Au2O3(101) surface (space group Fdd2), outermost layer AuO, subsurface O, from the bulk band edges
functional: HSE06
ionization potential: 7.07 eV

Yb2MgS4 thiospinel(110) surface, outermost layer YbS1.5 (out of YbS2), subsurface YbMgS2, from the bulk band edges
functional: r2SCAN
ionization potential: 5.47 eV

CuIn3P2Te2 (space group P-4m2), (114) surface, ending in CuIn3P2Te2 over CuIn3P2Te2, from the bulk band edges
functional: HSE06
ionization potential: 5.12 eV

Sb2O5(110) surface (space group C2/c), outermost layer O, subsurface SbO, from the bulk band edges
functional: r2SCAN
ionization potential: 7.38 eV

CaP4(100) surface (space group P21/c), outermost layer half a plane of Ca, subsurface P, from the bulk band edges
functional: HSE06
ionization potential: 3.58 eV

LiLa2HO3(011) surface (space group Immm), outermost layer half a plane of LiH, subsurface O, from the bulk band edges
functional: HSE06
ionization potential: 5.34 eV

Ca2CuO3(101) surface (space group Immm), outermost layer Ca, subsurface O, from the bulk band edges
functional: r2SCAN
ionization potential: 1.98 eV

NaGe2VO6(110) surface (space group C2/c), outermost layer GeO, subsurface O, from the bulk band edges
functional: HSE06
ionization potential: 6.78 eV

β-Ni2P2O7(11-1) surface, outermost layer 2 O, subsurface P, from the bulk band edges
functional: HSE06
ionization potential: 10.27 eV

Ba2NbWN5(010) surface (space group Cmc21), outermost layer half a plane of N, subsurface N and W, from the bulk band edges
functional: r2SCAN
ionization potential: 5.42 eV

Sr2MgGe2O7 (space group P-421m), (101) surface, ending in O (out of GeO) over Sr, O, O, Ge (out of GeO) and O, from the bulk band edges
functional: HSE06
ionization potential: 7.34 eV

ordered Mg0.75Zn0.25O(010) surface (space group Cmmm), outermost layer Mg2O2, subsurface MgZnO2, from the bulk band edges
functional: r2SCAN
ionization potential: 5.17 eV

CaVO3(110) surface (space group P-1), outermost layer O, subsurface O and Ca, from the bulk band edges
functional: HSE06
ionization potential: 5.09 eV

K2Mg(CO3)2·4H2O (space group P21/c), (10-2) surface, ending in H over K, from the bulk band edges
functional: r²SCAN+rVV10
ionization potential: 5.32 eV

ordered BeSnAs0.5P1.5(100) surface (space group C2), outermost layer half a plane of P, subsurface BeSn, from the bulk band edges
functional: HSE06
ionization potential: 5.63 eV

ordered Ca3Sb1.5P0.5(10-1) surface (space group P21/c), outermost layer Ca, subsurface Ca and Ca, from the bulk band edges
functional: HSE06
ionization potential: 3.76 eV

Sr4Bi2O (space group I4/mmm), (101) surface, ending in Sr over Bi, from the bulk band edges
functional: r²SCAN+rVV10
ionization potential: 2.86 eV

Cs3Tl2Cl9(10-11) surface (space group R-3c), outermost layer Cl (out of CsCl3), subsurface CsCl2 (out of CsCl3) and Tl, from the bulk band edges
functional: r²SCAN+rVV10
ionization potential: 7.67 eV

GeAsP(001) surface (space group P21), outermost layer As, subsurface P, from the bulk band edges
functional: HSE06
ionization potential: 5.62 eV

ordered Ba0.25Sr0.75O(100) surface (space group Pm-3m), outermost layer Sr2O2, subsurface BaSrO2, from the bulk band edges
functional: HSE06
ionization potential: 4.18 eV

ordered Mg0.5Zn0.5S(110) surface (space group Pna21), outermost layer MgS, subsurface ZnS, from the bulk band edges
functional: r2SCAN
ionization potential: 6.45 eV

Nd2HgO4 (space group C2/m), (311) surface, ending in NdO over O, from the bulk band edges
functional: HSE06
remark: 4f levels left out
ionization potential: 5.76 eV

alpha-Li3AlH6(01-12) surface, outermost layer LiH2, subsurface Li, from the bulk band edges
functional: HSE06
ionization potential: 5.48 eV

Tl2Zr3OF12(01-12) surface (space group R-3m), outermost layer 2 F, subsurface Zr, F, TlF2 and 3 F, from the bulk band edges
functional: HSE06
ionization potential: 8.73 eV